Calculated properties

Task: estimate the HSE06 on r²SCAN geometries result for 4H-SiC (P63mc) with a substitutional V concentration of 3.0×10²¹/cm³ (6.25% of Si lattice sites) (periodic array of neutral dopants, site beside 4 C (quasi-cubic), at the undoped r2SCAN lattice, no spin-orbit coupling) (remark: not checked against measurements).
Answer: mean energy of the second-lowest majority-spin V d level in the conduction band (above the valence band edge) 3.88 eV, bottom of the second-lowest majority-spin V d level in the conduction band (above the valence band edge) 3.74 eV, top of the second-lowest majority-spin V d level in the conduction band (above the valence band edge) 4.01 eV, filling of the second-lowest majority-spin V d level in the conduction band 0.0 % and share on V of the second-lowest majority-spin V d level in the conduction band 56 %

Task: estimate the HSE06 on r²SCAN geometries result for InGaZnO4 (R3m) with V on 11.1% of the In sites (1.4×10²¹ cm⁻³) (crystal with Ga and Zn in separate layers, periodic array of neutral dopants, at the undoped r2SCAN lattice, site symmetry m, no spin-orbit coupling) (remark: not checked against measurements; another form is close in energy, and other methods may prefer it; the relaxation didn't fully converge).
Answer: mean energy of the second-lowest majority-spin V d level in the conduction band (above the valence band edge) 6.40 eV, bottom of the second-lowest majority-spin V d level in the conduction band (above the valence band edge) 6.03 eV, top of the second-lowest majority-spin V d level in the conduction band (above the valence band edge) 7.04 eV, filling of the second-lowest majority-spin V d level in the conduction band 0.0 % and share on V of the second-lowest majority-spin V d level in the conduction band 57 %